Calculated properties

pyrite-type PdS2 (space group No. 205) by PBEsol -> density of states within about 0.4 eV of the Fermi level 0.557 states/eV per atom
Al4Sb3As (space group Amm2), +0.8% biaxial strain in the (001) plane by PBE -> volume 29 Å³ per atom
BaCu2PAs (space group No. 107) by LDA -> volume 19 Å³ per atom
Eu3Ga (space group No. 225) by PBEsol -> net magnetic moment 5.5 μB per atom
PtFe (space group No. 166), (0001) biaxial strain, ε_∥ = -3%, ε_⊥ = 0 by MEAM (force field) (remark: not the ground state) -> energy relative to the unstrained cell 45.49 meV/atom, mean in-plane stress, positive in tension -19.69 GPa
Nd2Os5Co12 (space group No. 166) by PBE -> volume 14 Å³ per atom
HfFe6Ge6 (space group P6/mmm) by TPSS -> calculated band gap 0.0 eV
InBAsSb (space group No. 160) by LDA -> formation energy 0.2 eV per atom
TaNbAs2P2 (space group No. 8), uniaxially strained by +2% along [001] by PBEsol -> volume 17 Å³ per atom
Mo2Se3Te (space group P3m1), -3% biaxial strain in the (0001) plane by PBE+D3(BJ) -> energy relative to the unstrained cell 25.92 meV/atom, mean in-plane stress, positive in tension -6.890 GPa
AuCu3Sn4 (space group No. 10) by PBE -> volume 21 Å³ per atom
Mg2Zn2Se3Te (space group Cm), on the lattice of Mg2Cd2Se3Te by PBEsol+D3(BJ) -> calculated smallest direct gap 0.982 eV